First-principles data

- copper germanide in P-6m2, -0.75% (0001) biaxial strain: PBE volume 13.4 Å3/atom